trigonal Be$_{2}$CaP$_{2}$ (space group P$\bar{3}$m1, #164) was studied in PBE, where its hole effective mass (harmonic mean over directions) equals 0.269 m0.
trigonal BeS$_{2}$Zn (space group P3m1, #156) was studied in PBEsol, where its hole effective mass (harmonic mean over directions) equals 0.548 m0, its Voigt–Reuss–Hill shear modulus equals 44.37 GPa, its aggregate Young's modulus Y (VRH) equals 113.4 GPa, its c$_{11}$ equals 141.9 GPa and its c$_{12}$ equals 56.76 GPa.
cubic BeHg$_{3}$S$_{4}$ (space group P$\bar{4}$3m, #215) was studied in PBEsol, where its hole effective mass (harmonic mean over directions) equals 0.862 m0, its Voigt–Reuss–Hill shear modulus equals 22.95 GPa, its aggregate Young's modulus Y (VRH) equals 61.87 GPa, its highest phonon frequency at q = 0 for the cell used in the calculation equals 479.8 1/cm, its ΔE$_{mix}$ vs. F$\bar{4}$3m HgS and F$\bar{4}$3m BeS equals 44 meV per atom and its Poisson's ratio (Hill) equals 0.348.
Within rSCAN, zinc-blende ZnS (space group F-43m) is found to have a hole effective mass (harmonic mean over directions) of 0.398 m0. In the lab, it shows a hole mass of 0.59 m_e (zincblende, 300 K).
Within PBEsol+D3(BJ), rock-salt OSr (-0.5% biaxial strain in the (111) plane) (remark: doubtful) is found to have a hole effective mass (harmonic mean over directions) of 0.808 m0.
cubic CaF$_{2}$ (-3% biaxial strain in the (001) plane, other dimensions held) was studied in PBE+D3(BJ), where its hole effective mass (harmonic mean over directions) equals 1.850 m0, its energy difference ΔE with respect to the unstrained lattice equals 18.37 meV per atom and its mean in-plane stress σ$_{∥}$ (positive = tensile) equals -7.010 GPa.
c-BN was studied in LDA, where its hole effective mass (harmonic mean over directions) equals 0.524 m0.
tetragonal Al$_{3}$P$_{2}$Sb (space group I$\bar{4}$m2, #119) (on the lattice of Ga3P2Sb) was studied in TASK (remark: doubtful), where its hole effective mass (harmonic mean over directions) equals 0.372 m0.